Within PET-OMAD-S (machine-learned potential), tetragonal Sc3Cu2Hg [P4/mmm] is found to have a volume of 18 Å³/atom.